Formula	Space group	Case	Functional	Remark	Result
Ba2SrWO6	C2/m	-	DFT-HSE06	-	cell volume per atom 15.8 Å³/atom
MgIr2N6	Cmmm, no. 65	-	DFT-PBEsol	-	average DOS within approximately ±0.4 eV of the Fermi level 0.583 states/eV per atom
AgSbO2	Pma2, no. 28	-	r²SCAN+rVV10	-	photon energy at which the absorption coefficient reaches 10 μm⁻¹ 2.574 eV; reflectivity at 589 nm 22.88 %; index of refraction n for 589 nm light 2.830; optical extinction coefficient at a wavelength of 589 nm 0.091; index of refraction n for 193 nm light 1.899; optical extinction coefficient at a wavelength of 193 nm 1.257
CaRhN	P42/mmc, no. 131	-	TPSS	-	formation energy -0.54 eV per atom
Hf3Ti3Ge2Si	P-62m	-	BEEF-vdW	-	average DOS within approximately ±0.2 eV of the Fermi level 0.514 states/eV per atom
carbon diselenide	Pbcn, no. 60	-	TASK	-	computed E_gap 3.16 eV
La3BiSe2	P-3m1	at 0.5 GPa	DFT-PBEsol	-	cell volume per atom 29.6 Å³/atom
CdHg3S4	Pc, no. 7	-	rMS-RPBEl	doubtful: it includes the strain energy of another functional's geometry	ΔE relative to the I-42m configuration -0.351 meV/atom
AlZrSc5Sn	Amm2, no. 38	keeping the MgZrSc5Sn lattice	DFT-r2SCAN	-	average distance from each atom to its closest neighbor 3.135 Å; ⟨d⟩ from the Al site to its 12 NNs 3.191 Å
Ti4WCu3	P4/mmm, no. 123	(100) plane strained biaxially by -3%	DFT-r2SCAN	-	average DOS within approximately ±0.2 eV of the Fermi level 0.850 states/eV per atom; spin polarisation in the vicinity of the Fermi level 5.61 %; max. atomic spin moment ms 0.736 μ_B; strain energy 14.08 meV/atom; average in-plane normal stress (+ tensile, − compressive) -4.290 GPa
Nb4CrCuB4	P4/m, no. 83	-	MACE-MPA-0 (machine-learned potential)	-	formation energy -0.57 eV per atom
TaMo8	I4/mmm, no. 139	(100) plane strained biaxially by +1.5%	DFT-PBEsol	-	cell volume per atom 15.8 Å³/atom
PuGe2	P6/mmm, no. 191	-	HISS	not the ground state	net spin moment 1.65 μB/atom
calcium orthovanadate	C2/m, no. 12	-2.25% uniaxial strain parallel to [010]	PET-OMat-S (machine-learned potential)	-	cell volume per atom 13.6 Å³/atom
Ba2SnTe3	C2/c, no. 15	(001) plane strained biaxially by -1.5%	DFT-r2SCAN	doubtful	conduction-band effective mass 0.28 mₑ
Rh2NiCuAl4	Amm2, no. 38	-	DFT-r2SCAN	-	bulk modulus K 183 GPa